## monoclinic lead sulfide (Pb4S7) (space group C2, No. 5), (1 0 0) face
r2SCAN+rVV10 results
E_surf: 0.19 J/m²

## KBiTiVO6 (space group Pma2)
DFT-r2SCAN results
average volume per atom: 13.2 Å³ per atom

## Na3IrB (space group P4/nmm)
DFT-r2SCAN results
ratio of the two largest principal plasma energies (smaller/larger): 1
solar absorptance α_s (flat surface): 32 %
luminous transmittance in daylight (10 nm film): 74 %
plasmonic figure of merit −ε′/ε″ at 633 nm: 1.38
reflectance R at λ = 633 nm: 63 %
633 nm reflectivity contrast between light polarizations: 13 points

## rhombohedral calcium scandium nitride (Ca2Sc3N4) (space group R-3m, No. 166)
DFT-PBEsol results
theoretical density: 3.49 g/cm³
energy relative to the most stable decomposition products: 71 meV/atom
electronic density of states at the Fermi level N(E_F): 0.09 per eV per atom

## orthorhombic indium chloride (InCl) (space group Cmcm, No. 63), (1 3 1) face
DFT-r2SCAN results
remark: perhaps lowered by a distortion
E_surf: 0.11 J/m²

## (ClF2)(BF4) (space group Amm2)
r2SCAN+rVV10 results
theoretical density: 2.49 g/cm³
energy relative to the most stable decomposition products: 40 meV/atom
energy of cohesion: 3.49 eV per atom

## chalcopyrite CdSnP2
DFT-HSE06 results
computed minimum vertical gap between the valence and conduction bands: 1.17 eV
computed band-gap energy (incl. SOC): 1.16 eV
theoretical density: 4.77 g/cm³
energy relative to the most stable decomposition products: -17 meV/atom
experiment: band gap 1.16 eV (chalcopyrite, 300 K, direct, undoped), band gap 1.17 eV (chalcopyrite), density 4.853 g/cm³ (chalcopyrite, X-ray)

## monoclinic strontium hafnium tantalum oxide (Sr2HfTaO6) (space group P21/c, No. 14)
r2SCAN+rVV10 results
shear modulus G: 78 GPa
modulus of elasticity: 204 GPa

## orthorhombic zirconium cobalt germanide (ZrCoGe) (space group Pnma, No. 62), (2 0 1) face
DFT-r2SCAN results
E_surf: 2.01 J/m²

## wurtzite AlN
r2SCAN, of the electrons alone, at long wavelengths results
optical anisotropy Δn: 0.047
RI: 2.050
experiment: refractive index 2.15 (wurtzite, 300 K, infrared)

## monoclinic Ga5As5H5IBr4 (space group Cm, No. 8)
r2SCAN+rVV10 with independent particles and HSE06's gap, where absorption reaches 1 per μm results
remark: 0.33 eV above the gap
photon energy at which the absorption coefficient reaches 1 μm⁻¹: 1.89 eV

## trigonal CaAlSiH (space group P3m1, No. 156)
DFT-r2SCAN results
theoretical density: 2.29 g/cm³
energy relative to the most stable decomposition products: 5 meV/atom
energy of cohesion: 3.64 eV per atom

## Rh2VO6 (space group P42/mnm)
DFT-r2SCAN results
computed VBM–CBM gap: 0.00 eV

## triclinic Sc(C2H3O2)(OCN)F (space group P1, No. 1)
HSE06, of the electrons alone, at long wavelengths results
optical anisotropy Δn: 0.163
RI: 1.490

## trigonal Mg4Ti2O3N3 (space group P-3m1, No. 164), wavelength: 555, thickness: 200
PBEsol, from the optical spectrum results
plasma frequency of the conduction electrons: 2.70 eV

## orthorhombic BaPdP2O7 (space group Pnma, No. 62)
DFT-HSE06 results
computed VBM–CBM gap: 3.25 eV